Computed values

Pt adatom on bare InP(110), reacted surface configurations included
functional: rev-vdW-DF2
remark: the same calculation in r2SCAN+rVV10 missed its lab check; an atom lies within the surface; it reacts with the surface, and a lower structure may well be missing; the program warned about an electronic state
binding energy against the free atom (positive if bound): 5.78 eV

single Pt adatom on β-Si3N4(10-10) with 4.5 NH2 and 4.5 NH per nm², not reacted with the substrate
functional: rev-vdW-DF2
remark: the same calculation in r2SCAN+rVV10 missed its lab check; an atom lies within the surface; the program warned about an electronic state
binding energy against the free atom (positive if bound): 2.79 eV

single zinc adatom on the (111) surface of TiN with a full monolayer of oxygen where the next nitrogen layer would be, not reacted with the substrate
functional: PBEsol
remark: the same calculation in r2SCAN+rVV10 missed its lab check; an idealized termination
binding energy against the free atom (positive if bound): 0.06 eV

single Sb adatom on α-cristobalite SiO2(101) with 2.4 OSiMe3 and 2.4 OH per nm², not reacted with the substrate
functional: r2SCAN+rVV10
remark: this method missed its lab check; an atom lies within the surface
binding energy against the free atom (positive if bound): 0.24 eV

single Pt atom adsorbed on monolayer MoTe$_{2}$, not reacted with the substrate
functional: rev-vdW-DF2
remark: the same calculation in r2SCAN+rVV10 missed its lab check; the program warned about an electronic state
binding energy against the free atom (positive if bound): 3.51 eV

single Ru adatom on Si(100)-(2×1), with one OH and one H on each dimer, and every OH on the same side of the row, reacted surface configurations included
functional: HSE06+D3(BJ)//r2SCAN+rVV10
remark: the same calculation in r2SCAN+rVV10 missed its lab check; may include a change of the surface itself; an atom lies within the surface; it reacts with the surface, and a lower structure may well be missing
binding energy against the free atom (positive if bound): 5.04 eV

Ag adatom on bare RuAl(110), not reacted with the substrate
functional: r2SCAN+rVV10
remark: this method missed its lab check; the program warned about an electronic state; the slab's magnetism may be an artefact
binding energy against the free atom (positive if bound): 2.78 eV

a single Pd adatom on bare GaAs(110), unreacted with the surface
functional: HSE06+D3(BJ)//r2SCAN+rVV10
remark: the same calculation in r2SCAN+rVV10 missed its lab check
binding energy against the free atom (positive if bound): 3.50 eV